Compound, Symmetry, Functional, Result
Ag2SnTe2, Pm, r2SCAN+rVV10, Sn-site Vzz -7.33 ×10²¹ V/m²; tin electric field gradient (EFG) asymmetry parameter 0.25
NaMoSiO5, C2/c, r2SCAN+U, Na-site Vzz 1.40 ×10²¹ V/m²; sodium electric field gradient (EFG) asymmetry parameter 0.38; Na quadrupolar coupling constant CQ (absolute value) 3.53 MHz; highest-frequency Na NQR line 1.81 MHz; Mo-site Vzz -10.9 ×10²¹ V/m²; molybdenum electric field gradient (EFG) asymmetry parameter 0.71